Computed values

formula	space group	case	theory	remark	min. In-As distance at max. stress (neighbors defined at zero strain) [Å]	d_max(In–As) at peak stress over pairs that are neighbors at zero strain [Å]
indium monoarsenide	F-43m, no. 216	compressed along the [111] axis, cell otherwise free to relax	r²SCAN	past the first instability in r2SCAN	2.57	2.67